DFT results

crystal & symmetry & case & theory & remark & result \\
\hline
MoWS3Se & - & sheet & PBEsol & - & average nearest-neighbor distance 2.414 Å; height difference Δz between the highest and lowest atoms 3.282 Å; unit-cell edge length a 3.174 Å; unit-cell edge length b 5.495 Å; average Mo-site bond length (6 nearest neighbors) 2.435 Å \\
Hf3Se5Te & - & sheet, -1.6% uniaxial strain along a shortest lattice vector & PBE & - & average nearest-neighbor distance 2.694 Å; height difference Δz between the highest and lowest atoms 3.433 Å; shortest bond length from Se to its first coordination sphere 2.666 Å; maximum distance from Se to its first-shell neighbors 2.686 Å; lateral strain ε_lat (in-plane) 0.336 % \\
YScAlN3 & Imm2 & on the lattice of YScGaN3 & PBEsol & - & average nearest-neighbor distance 2.178 Å; average Al-site bond length (6 nearest neighbors) 2.213 Å \\
NaLiBi2O6 & No. 146 & same cell size and shape as NaLiNb2O6 & PBE & - & average nearest-neighbor distance 2.056 Å; average Bi-site bond length (3 nearest neighbors) 2.071 Å \\
Hf3ZrO8 & No. 25 & +3% [010] uniaxial strain, lateral dimensions fixed & PBE & - & average nearest-neighbor distance 2.074 Å; shortest bond length from O to its first coordination sphere 2.063 Å; maximum distance from O to its first-shell neighbors 2.107 Å \\
InGaP2 & No. 31 & +1.5% shear deformation between [001] and [100] & PBEsol & - & average nearest-neighbor distance 2.397 Å; shortest bond length from Ga to its first coordination sphere 2.345 Å; maximum distance from Ga to its first-shell neighbors 2.403 Å \\
PtNi2 & No. 139 & +1.6% [110] uniaxial strain, lateral dimensions fixed & PBE & - & average nearest-neighbor distance 2.530 Å; shortest bond length from Ni to its first coordination sphere 2.475 Å; maximum distance from Ni to its first-shell neighbors 2.704 Å \\
ScTaO4 & No. 115 & same cell size and shape as YTaO4 & PBE & - & average nearest-neighbor distance 2.039 Å; average Sc-site bond length (4 nearest neighbors) 2.084 Å \\
Sr2TiSnO6 & No. 123 & +4.5% shear deformation between [110] and [001] & PBE & - & average nearest-neighbor distance 2.143 Å; shortest bond length from Sn to its first coordination sphere 2.021 Å; maximum distance from Sn to its first-shell neighbors 2.064 Å \\
AuZnAl & No. 216 & same cell size and shape as PtZnAl & PBEsol & - & average nearest-neighbor distance 2.547 Å; average Au-site bond length (8 nearest neighbors) 2.547 Å \\
Te-I & - & - & PBE+D3(BJ) & doubtful & average nearest-neighbor distance 2.936 Å; shortest bond length from Te to its first coordination sphere 2.936 Å; maximum distance from Te to its first-shell neighbors 2.936 Å \\
SiO2 & No. 181 & biaxially strained by -2.4% in the (0001) plane, cell otherwise fixed & r2SCAN & - & average nearest-neighbor distance 1.592 Å; shortest bond length from O to its first coordination sphere 1.592 Å; maximum distance from O to its first-shell neighbors 1.592 Å \\
TiSnS4 & No. 10 & same cell size and shape as HfSnS4 & r2SCAN+rVV10 & - & average nearest-neighbor distance 2.495 Å; average Ti-site bond length (6 nearest neighbors) 2.480 Å \\
Zr3NbMo2N6 & No. 8 & biaxially strained by +1% in the (010) plane, cell otherwise fixed & r2SCAN & - & average nearest-neighbor distance 2.212 Å; shortest bond length from Mo to its first coordination sphere 2.214 Å; maximum distance from Mo to its first-shell neighbors 2.394 Å \\
MgNb2O6 & No. 136 & biaxially strained by -1.5% in the (001) plane, cell otherwise fixed & PBEsol & - & average nearest-neighbor distance 1.975 Å; shortest bond length from Nb to its first coordination sphere 1.965 Å; maximum distance from Nb to its first-shell neighbors 1.980 Å \\
Ga2AlAs3 & No. 156 & - & PBEsol & - & average nearest-neighbor distance 2.453 Å; unit-cell edge length a 4.012 Å; unit cell dimension c 9.806 Å; average As-site bond length (4 nearest neighbors) 2.455 Å \\